We ran HSE06 on NdAlH₆ [R3̄m] (remark: 4f levels left out) and found that its computed band gap E_g is 3.00 eV.